Calculated properties

crystal; symmetry; case; theory; remark; result
amorphous In-Zn oxide (In:Zn = 1:1); -; "O atom (neighbours Zn at 1.95 Å (which has 4 O), Zn at 1.97 Å (4 O), In at 2.09 Å (6 O), In at 2.47 Å (5 O); 2.95 Å from the defect) at an O vacancy holding one H (charge +1; as H on metal; the missing O was bonded to 1 In and 2 Zn; nearest metals Zn at 1.7 Å, Zn at 1.9 Å, In at 2.2 Å, Zn at 3.3 Å and Zn at 3.5 Å)"; r²SCAN ΔSCF; "not checked against measurements; a learned potential made the glass; without the cell's charged background, about 0.2 eV higher per unit of positive charge"; O 1s core-level shift (CLS) from the mean O binding energy in the pristine film 0.09 eV
α-Al2O3; R-3c; interstitial Ni, charge +2, spin 1, about S6 symmetry, nucleus: Al with 6 O at 1.82 to 1.98 Å and 1 Ni at 2.24 Å, 2.24 Å from the atom with the most spin, mean of 2 alike; hybrid DFT (HSE06); the isotropic part lacks core polarization; "smallest-magnitude principal component of A(²⁷Al) -3.15 MHz; ²⁷Al principal hyperfine constant A_ii (middle in magnitude) -6.49 MHz; largest-magnitude principal component of A(²⁷Al) -6.49 MHz"
monoclinic HfO2; P21/c; lanthanum–zirconium defect pair (La_{Hf}–Zr_{Hf}), charge +2, spin 3/2, about C1 symmetry, nucleus: O with 1 O at 2.10 Å and 4 Hf at 2.20 to 2.45 Å, 8.04 Å from the atom with the most spin; r²SCAN on HSE06 geometries; in a test radical the isotropic part was over 25% off the all-electron value; "Fermi contact hyperfine coupling a_iso of ¹⁷O -30.9 MHz; uniaxial hyperfine constant b of the oxygen-17 nucleus (A∥ = a + 2b) -22.8 MHz"
Co diffusion along the (11-24)[1-100] symmetric tilt grain boundary in hcp Ru; -; -; DFT (r2SCAN); this method missed its lab check; ΔE for moving the solute from its most stable bulk Ru site to the segregation site (negative = downhill) -0.41 eV
amorphous SiO2 (4.1 OH/nm²); -; etch step (*O)3SiF + HF(g) → (*O)2SiF2 + *OH (HF breaking the Si-O back bond), at a site where one Si atom starts bonded to F at 1.58, O at 1.60, O at 1.61, O at 1.63 Å, 1.45 nm² cell; ωB97M-V//r²SCAN+rVV10; "not checked against measurements; one patch of a glass that a learned potential made; one site of one small amorphous model; the reference surface relaxed to a lower form; the surface is metastable, as it has a lower form"; pre-reaction adsorption energy, negative for a bound state -0.53 eV
amorphous phase of In-Ga-Zn-O with 1:4:1 cation stoichiometry; -; "O atom (neighbours Ga at 1.88 Å (which has 4 O), Ga at 1.93 Å (4 O), In at 2.31 Å (6 O); 2.22 Å from the defect) at an O vacancy (charge +2; the missing O was bonded to 1 Ga and 2 Zn; nearest metals Ga at 2.2 Å, Zn at 2.4 Å, Zn at 2.6 Å, Ga at 3.2 Å and Ga at 3.5 Å)"; LAK on r²SCAN geometries; "such values missed their lab check; a learned potential made the glass; includes a lasting rearrangement of the glass"; "¹⁷O QCC (C_Q) -5.06 MHz; asymmetry η_Q of the quadrupole coupling tensor 0.78"
Si(001)-2×1 surface without adsorbates; -; "band of the Ge-H stretch of GeH2 bonded to C and Si (the higher in wavenumber of 2 such; one mode per cell) at the reacting site after the step GeH3CH3(g) → GeH2CH3* + H* (at the two atoms of one dimer (bare Si and bare Si)), 2.4 nm² cell"; r²SCAN+rVV10; the product may have lower forms; "harmonic vibrational wavenumber ν̃ 2126 1/cm; fundamental frequency in the Morse oscillator model 2048 1/cm; harmonic wavenumber after deuteration (H → D) 1514 1/cm"
substitutional F on the O site in amorphous In-Ga-O (In:Ga = 1:1); -; at an O site originally bonded to Ga at 1.88 Å, Ga at 1.93 Å, In at 2.17 Å; HSE06 (relaxed in HSE06); "a learned potential made the glass; not checked against measurements; one site in one model; includes a lasting rearrangement of the glass"; Fermi level, counted upwards from the conduction band minimum, at which the ion takes two electrons and parts into a neutral O vacancy and a distant ion (charge +1) 0.82 eV
wurtzite CdS (P63mc) with Ga on 6.25% of the Cd sites (1.2×10²¹ cm⁻³); -; periodic array of neutral dopants, at the undoped r2SCAN+rVV10 lattice; DFT (r2SCAN); not checked against measurements; spin-orbit-induced change in the band-filling energy E_F − E_c of the undoped host at equivalent rigid-band electron doping -0.002 eV
reaction AlCl3* → AlCl2* + Cl* on Al-terminated RuAl(100) precovered with 2.5 Me-amd per nm²; -; 1.61 nm² cell, Me-amd: N,N'-dimethylacetamidinate; optB88-vdW//rev-vdW-DF2; "the same calculation in rev-vdW-DF2 missed its lab check on clean surfaces' barriers; the layer rearranges into a higher form than its reference, and a lower one may exist; the barrier may be too high, as the path starts above the reactants' lowest state; the saddle has no imaginary mode on a rigid slab"; forward activation barrier from the adsorbed reactant 0.50 eV
surface Al(CH3)3 splitting into Al(CH3)2 and CH3, all adsorbed, on Al/Co-terminated CoAl(110) precovered with 6.6 Cl per nm²; -; 0.91 nm² cell; optB88-vdW//rev-vdW-DF2; "the same calculation in rev-vdW-DF2 missed its lab check on clean surfaces' barriers; the saddle has no imaginary mode on a rigid slab; the layer rearranges into a higher form than its reference, and a lower one may exist; it binds differently on the clean surface; DFT didn't follow the whole path; the clean surface's value is doubtful"; change in apparent activation energy relative to the clean surface, both measured from the gas phase 0.94 eV
lone vanadium adatom on monolayer MoSe2; -; -; DFT (PBEsol); "the same calculation in r2SCAN+rVV10 missed its lab check on barriers; a closer site of lower spin may have been missed"; lowest hopping diffusion barrier 0.719 eV
amorphous In2O3; -; one He atom, at one cell's lowest site, centred 2.41 Å from the nearest atom of the undisturbed glass, closest contact He to O 2.50 Å, at rest; r²SCAN+rVV10; a learned potential made the glass; "q_Bader(He) -0.03 e; Δr_max of the host atoms 0.09 Å; distortion energy of the glass matrix 0.02 eV"
clean (001) surface of Si0.5Ge0.5, 2×1-reconstructed; -; "band of the bend of SiH bonded to two Ge and Si (mixed with the twist of SiH2 bonded to C and Si; 3 modes per cell) at the reacting site after the step SiH3CH3(g) → SiH2CH3* + H* (at the two atoms of one dimer (bare Si and bare Si)), 2.5 nm² cell"; r²SCAN+rVV10; "not checked against measurements; the product may have lower forms"; per-cell infrared absorption intensity for light polarized normal to the surface 0.4 km/mol
terminal O atom attached to only one Hf near the a-HfO2/monolayer MoS2 heterointerface; -; 1.4 Å into the amorphous HfO2 from interface 1, total charge 0, reaction: O-H + H′2 → O-H′ + HH′; HSE06+D3(BJ) + transition-state theory with a kT/h prefactor; "one path at one site in one model; more than one step, with one saddle converged; not checked against measurements"; "log10(k_f/s⁻¹) with zero-point energy correction at 125 °C -0.5; log10(k_f/s⁻¹) with zero-point energy correction at 400 °C 5.2; log10 of the reverse-reaction rate per second with zero-point vibrational energy correction, 125 °C -0.5; log10 of the reverse-reaction rate per second with zero-point vibrational energy correction, 400 °C 5.2"
solid CaO; Fm-3m; etch reaction CaO(s) + 2 HCl(g) + NH3(g) → CaCl2(NH3)(g) + H2O(g); ωB97M-V//r²SCAN+rVV10; only r2SCAN+rVV10 has a lab check's verdict; total reaction energy per atom removed -0.15 eV
gaseous CH2FO; -; name: fluoromethoxy radical; G0W0@ωB97X-D3(BJ)//ωB97X-D3(BJ); not checked against measurements; "vertical ionization energy from occupied level 13 (counted from the HOMO, degenerate levels as one) 23.0 eV; vertical ionization energy from occupied level 14 (counted from the HOMO, degenerate levels as one) 32.1 eV; vertical ionization energy from occupied level 15 (counted from the HOMO, degenerate levels as one) 33.6 eV; vertical ionization energy from occupied level 16 (counted from the HOMO, degenerate levels as one) 38.2 eV"
the reactant complex of the gas-phase abstraction Ta(CH3)3Cl2 + H → Ta(CH2)(CH3)2Cl2 + H2; -; doublet; PBE0-D3(BJ)//ωB97X-D3(BJ); not checked against measurements; ΔH(298 K) relative to separated reactants -1.4 kJ mol⁻¹
KTaO3; Pm-3m; cubic perovskite structure, in shear on (001) along [110], other stresses relaxed; DFT (r2SCAN); "past the first instability in r2SCAN; on a coarse k-mesh that may miss the band edges"; energy gap E_g at the strain of maximum r2SCAN stress 0.20 eV
the reaction Al(CH3)I2* → Al(CH3)I* + I* on Mo(110); -; -; harmonic transition-state theory on r²SCAN+rVV10//rev-vdW-DF2; "the same calculation in rev-vdW-DF2 missed its lab check on barriers; a bond is so stretched that an adsorbate may be little more than its pieces; a pose with a barely broken bond is lower"; "200 °C forward rate constant, log10(k/s⁻¹) 10.2; 300 °C forward rate constant, log10(k/s⁻¹) 10.6; 400 °C forward rate constant, log10(k/s⁻¹) 10.8"
Ni(Me-amd)2 adsorbed on Al/Ni-terminated NiAl(110) precovered with 5.5 C2H5 per nm²; -; 1.64 nm² cell, Me-amd: N,N'-dimethylacetamidinate; r²SCAN+rVV10//rev-vdW-DF2; "the same calculation in rev-vdW-DF2 missed its lab check on clean surfaces; the layer rearranges into a lower form than its reference; it binds differently on the clean surface"; adsorption energy difference from the bare surface (positive if weaker) 2.66 eV
V_P near the HfO2/InP(001) interface with In termination; -; 2.0 Å into the InP from interface 2, the lower cation-terminated (001) face of InP against HfO2, at a site bonded to 4 In; DFT (r2SCAN); "one site in one model; a metastable level in HSE06; the same calculation in HSE06 missed its lab check"; (+3/+2) charge transition level above the VBM of InP 0.28 eV
the gas-phase abstraction Cu(P(CH3)3)(acac) + OH → Cu(CH3C(O)CHC(CH2)O)(P(CH3)3) + H2O; -; acac: acetylacetonate; transition-state theory with Eckart tunneling on ωB97M-V//ωB97X-D3(BJ); not checked against measurements; "log10 of the per-collision reaction probability at 100 °C in the high-pressure limit -3.4; log10 of the per-collision reaction probability at 200 °C in the high-pressure limit -3.5; log10 of the per-collision reaction probability at 300 °C in the high-pressure limit -3.6; log10 of the per-collision reaction probability at 400 °C in the high-pressure limit -3.6"
cassiterite (SnO2); -; aluminum–aluminum defect pair (Al_{Sn}–Al_{Sn}), charge 0, spin 1, about C1 symmetry, nucleus: O with 2 Al at 2.12 to 2.17 Å and 1 Sn at 2.21 Å, with the most spin; DD-PBE0 on HSE06 geometries; -; "Fermi contact hyperfine coupling a_iso of ¹⁷O -26.0 MHz; uniaxial hyperfine constant b of the oxygen-17 nucleus (A∥ = a + 2b) -66.6 MHz; nuclear quadrupole coupling constant of ¹⁷O -13.9 MHz; Voronoi spin population of the atom 0.918 electrons"
amorphous In-Ga oxide (In:Ga = 2:1); -; "In atom (bonded to 5 O and 1 H; to 5 O without the defect; 2.29 Å from the defect) at interstitial H (charge -1; as H on metal; nearest metals In at 1.9 Å, In at 2.3 Å, Ga at 3.0 Å, Ga at 3.1 Å and In at 3.2 Å)"; DFT (r2SCAN); "not checked against measurements; a learned potential made the glass; usually not the lowest form at this charge; without the cell's charged background, about 0.2 eV higher per unit of positive charge; with the core hole its sign may differ"; "initial-state chemical shift of the In 1s binding energy from its mean in the defect-free film 0.35 eV; initial-state contribution to the In 1s binding energy shift, referenced to the same atom with no defect present -0.23 eV"
a single Mg adatom on Pd(111); -; -; r²SCAN+rVV10; "this method missed its lab check on barriers; the slab's magnetism may be an artefact"; lowest hopping diffusion barrier 0.091 eV
conversion of surface-bound CH3CH2I to surface-bound CH3CHI and one H adatom on Ir(111) with acac preadsorbed at an areal density of 3.1 nm⁻²; -; 1.61 nm² cell, acac: acetylacetonate; optB88-vdW//rev-vdW-DF2; "not checked against measurements; the layer rearranges into a higher form than its reference, and a lower one may exist; the layer rearranges into a lower form than its reference; the layer has a lower arrangement that the search missed; the search may have missed a lower arrangement of the layer"; reaction energy E_rxn, non-interacting separate adsorbates 0.97 eV
bare monoclinic ZrO2 (-111) slab; -; "band of the umbrella of CH3 bonded to N (mixed with the antisymmetric deformation of CH3 bonded to N; antisymmetric deformation of CH3 bonded to Si; 2 modes per cell) at the reacting site after the step SiMe3(NMe2) → SiMe3* + NMe2*, 1.3 nm² cell"; DFT (PBEsol); "not checked against measurements; the product may have lower forms"; per-cell infrared absorption intensity for light polarized normal to the surface 1.7 km/mol
Hf0.5Zr0.5O2 + 12.5 at.% Eu (cation basis), orthorhombic Pbca, antipolar, with 3.12% of O sites empty to balance the dopant charge; -; stress-free, one quasi-random Hf14Zr14Eu4O62 cell; DFT (LDA); not checked against measurements; energy relative to the polar orthorhombic Pca2_1 phase -1.0 meV per formula unit
amorphous In-Ga-Zn oxide (In:Ga:Zn = 2:1:2); -; "metal with a share of the trapped electrons at an O vacancy holding one H (charge -1; with two electrons trapped on metals)"; LAK on r²SCAN geometries; "such values missed their lab check; a learned potential made the glass; most sites may ionize in a larger cell; some sites aren't minima in HSE06; some sites include a lasting rearrangement of the glass; most sites are probably less stable than at charge +1"; "mean absolute ⁷¹Ga quadrupolar coupling constant C_Q over 8 sites where that atom is Ga 25.5 MHz; lowest gallium-71 quadrupolar coupling magnitude C_Q across 8 sites where the atom is gallium 16.8 MHz; ⁷¹Ga nuclear quadrupole coupling constant C_Q (largest absolute value, 8 sites with Ga in that position) 29.7 MHz; SD (1σ) of absolute ⁷¹Ga C_Q values (8 Ga sites) 4.5 MHz"
β-Si3N4(0001) with 6.0 NH2 and 6.0 NH per nm²; -; band of the Si-N stretch of NH2 bonded to Si (2 modes per cell) at the reacting site after the step N-H* + HfCp(NMe2)3 → N-Hf(C5H5)(NMe2)2* + HNMe2, 1.5 nm² cell; DFT (PBEsol); "not checked against measurements; the product may have lower forms"; per-cell infrared absorption intensity for light polarized normal to the surface 1.7 km/mol
wurtzite GaN; -; indium–vacancy defect pair (In_{Ga}–V_{Ga}), charge 0, spin 3/2, about Cs symmetry, nucleus: Ga with 4 N at 1.92 to 1.95 Å, 3.88 Å from the atom with the most spin, mean of 2 alike; DD-PBE0 on HSE06 geometries; -; "C_Q(⁶⁹Ga) 9.61 MHz; Voronoi spin population of the atom -0.004 electrons"